near-interface V_Si decorated with H at the HfSiO<sub>4</sub>–Si(001) interface, 3.1 Å into the silicon from its upper (001) interface with HfSiO<sub>4</sub> (interface 1) by r2SCAN (remark: one site in one model; includes a wider rearrangement of the stack; the defect moves or rebonds away from this site; not checked against measurements) → energy released on binding a free H atom, with the defect in charge state 0 both before and after 2.01 eV, energy released on binding a free H atom, with the defect in charge state -1 both before and after 2.45 eV, dissociation energy to release a free H atom with the Fermi level at midgap of Si (positive if bound) 2.01 eV, BE relative to gas-phase atomic H (E<sub>C</sub> − E<sub>F</sub> = 0 in Si, positive = favorable binding) 2.19 eV
an O vacancy with added H near the interface of monoclinic HfO2(001) on amorphous SiO2, 2.0 Å into the amorphous SiO2 from interface 1 by r2SCAN (remark: one site in one model; the passivant doesn't stay bonded at the defect; includes a wider rearrangement of the stack; not checked against measurements) → energy released on binding a free H atom, with the defect in charge state +2 both before and after 0.49 eV, binding energy (positive if bound) relative to a free H atom (Fermi level at the VBM of monoclinic HfO2) 4.67 eV
V_O–H pair near the orthorhombic Hf<sub>0.5</sub>Zr<sub>0.5</sub>O<sub>2</sub>(100)/amorphous SiO<sub>2</sub> heterointerface, located 0.3 Å inside the orthorhombic Hf<sub>0.5</sub>Zr<sub>0.5</sub>O<sub>2</sub> layer from interface 2 by HSE06 (remark: one site in one model; the defect moves or rebonds away from this site; the passivant doesn't stay bonded at the defect; a nearby site is lower; a lower state of another sort isn't counted; includes a wider rearrangement of the stack; its depth differs with its charge; not checked against measurements) → binding energy (positive if bound) relative to a free H atom (Fermi level at the VBM of orthorhombic Hf0.5Zr0.5O2) 4.80 eV, binding energy (positive if bound) relative to a free H atom (Fermi level at mid-gap of orthorhombic Hf0.5Zr0.5O2) 2.01 eV